compound; symmetry; functional; remark; mean distance from the Hf site to its 6 nearest neighbours [Å]
GeHfO8Si2; #71; DFT (r2SCAN); doubtful: two programs disagree under PBEsol; 2.020